Computed values

r2SCAN on HSE06 geometries gives Pd_Zr in monoclinic ZrO2 (charge +2, spin 1, about C1 symmetry, nucleus: O with 4 Zr at 2.16 to 2.33 Å, 3.99 Å from the atom with the most spin) (remark: a lower, rearranged state exists) a ¹⁷O CQ of -0.83 MHz and a Voronoi atomic spin population ρ of 0.031 electrons.

r2SCAN ΔSCF on HSE06 geometries gives a Ge atom (bonded to 4 Ge at 2.48 to 2.59 Å; 1.3 Å into the Ge from the interface) in a stack of GeO2/Ge(001) (remark: atoms' shifts narrowly missed their lab check; one small model of the interface) a ΔBE(Ge 2p) vs. the mean in the Ge interior of 0.20 eV.

rev-vdW-DF2 predicts that the reaction Ni(tmeda)Cl* + AlH3Cl* → NiH(tmeda)Cl* + AlH2Cl* on Al-terminated Ni2Al3(10-11) (tmeda: tetramethylethylenediamine) (remark: this method missed its lab check; the barrier may be far too high, as the path may not begin at the reactant's lowest pose; only an estimate, as no saddle converged) has an activation energy relative to the separately adsorbed reactants of 0.57 eV.

ωB97M-V//ωB97X-D3(BJ) gives gaseous SbMe(NEtMe) (name: (ethylmethylamido)(methyl)antimony) (remark: not checked against measurements) an adiabatic ionization potential of 6.34 eV.

G0W0@ωB97X-D3(BJ)//ωB97X-D3(BJ) predicts that gaseous InMe3(NHMe2) (name: (dimethylamine)trimethylindium) (remark: not checked against measurements) has a BE of occupied level 8 (levels counted from the highest, degeneracies grouped) of 16.6 eV, a BE of occupied level 9 (levels counted from the highest, degeneracies grouped) of 17.7 eV, a BE of occupied level 10 (levels counted from the highest, degeneracies grouped) of 20.8 eV, a BE of occupied level 11 (levels counted from the highest, degeneracies grouped) of 21.8 eV, a BE of occupied level 12 (levels counted from the highest, degeneracies grouped) of 22.6 eV and a BE of occupied level 13 (levels counted from the highest, degeneracies grouped) of 22.8 eV.

B3LYP-D4/C-PCM predicts that the second transition state in the aqueous cleavage of the Ta-N bond of TaO(OH)2-NHTaO(OH)2 (a cluster model of the oxidised surface of a nitride of Ta) by HF (3 further explicit waters, etchant at 1 mol/L, a path on which the metal first binds the new group; at this point: Ta-N breaks and H transfer) has an internuclear distance of the scissile Ta–N bond to the leaving group of 3.157 angstrom and a magnitude of the imaginary vibrational frequency of 41 cm-1.

PBEsol ΔSCF on r2SCAN geometries predicts that the (C_O + Ga_Hf) complex in Hf1 O4 Zr1 in Pc, no. 7 (polar orthorhombic phase, Hf and Zr in alternate (001) planes, charge -3, on the O site with 2 Hf at 2.12 to 2.24 Å and 2 Zr at 2.15 to 2.26 Å, atom: Ga with 1 C at 1.94 Å and 4 O at 1.94 to 2.44 Å, part of the defect) (remark: such values missed their lab check, which had only other elements) has a Ga 2p core-level shift with respect to Ga_Hf in the -1 charge state of -0.96 eV.

r2SCAN on r2SCAN+rVV10 geometries gives a surface Hf atom (bonded to 6 O; 0.9 Å below the adsorbate-free surface's top heavy atom) beside reacted H2O2 (split into HO2 (on Hf) and H (on O)) on clean monoclinic HfO2(001) surface (coverage 0.95 × 10¹⁴ cm⁻²) (remark: the surface is metastable, as it has a lower form; other products may be lower) a net Bader charge of the hafnium atom in the ground state of 2.65 e and a Bader charge on Hf in the core-hole state, including the charge of the hole of 2.79 e.

r2SCAN+rVV10 predicts that Co at the coincidence interface of Ir(111) with two sheets of graphene (one solute atom per 0.83 nm², matched at 13:16 surface cells, rotated by 13.9°, graphene strained by -0.5% and -0.5%) (remark: the same calculation in r2SCAN missed its lab check; an idealized interface, with no sites tried inside the graphene) has a segregation-induced change in the ideal work of separation per solute atom left on the graphene side (Rice-Wang, negative = embrittling) of 4.19 eV and a solute-induced change in the work of separation per unit area (solute on the graphene fracture surface) of 0.81 J m⁻².

RPBE//rev-vdW-DF2 gives CH3CH* → CH2CH* + H* on θ-CuAl2(101) (Al/Cu-terminated) a forward barrier Ea,fwd, referenced to the adsorbed reactant of 1.16 eV.

r2SCAN ΔSCF on r2SCAN+rVV10 geometries gives a surface Zn atom (bonded to 3 O, and to S of the adsorbate; 1.3 Å below the adsorbate-free surface's top heavy atom) beside intact adsorbed EtSH on hydroxyl-terminated wurtzite ZnO(0001) with bridging OH at a surface density of 5.6 nm⁻² (coverage 0.92 × 10¹⁴ cm⁻²) (remark: its lab check passed, but had no case like this; the slab has an unscreened polarization field; at best metastable, as a reacted form is lower; a bond of the surface opens) a ΔBE_final(Zn 2p3/2) vs. substrate peak of -0.07 eV.

transition-state theory on PBEsol with r2SCAN+rVV10's prefactor predicts that a single Bi adatom on Mo(211) (remark: the same calculation in r2SCAN+rVV10 missed its lab check on barriers) has a surface-diffusion hop rate per path, lowest-barrier direction, 25 °C of 130000 s⁻¹, a surface-diffusion hop rate per path, lowest-barrier direction, 100 °C of 3.2e+06 s⁻¹, a surface-diffusion hop rate per path, lowest-barrier direction, 250 °C of 1.3e+08 s⁻¹ and a surface-diffusion hop rate per path, lowest-barrier direction, 400 °C of 9.9e+08 s⁻¹.